Simulation summary

Crystal	Space group	System	Method	Calculated band-gap energy [eV]
Zr4N	-	(110) film, thickness ≈ 11 Å	HSEsol	0.0
tetragonal ordered HgSe0.5Te0.5	I-42d, no. 122	-	DFT-PBEsol	0.0
hexagonal Mg3Ir2RhIn3	P-62m, no. 189	(10-10) surface plane, 19.9 Å thick	DFT-HSE06	0.0
tetragonal TiRh5Ga4	P4/mmm, no. 123	(110) surface plane, 4.2 Å thick	HSE12s	0.0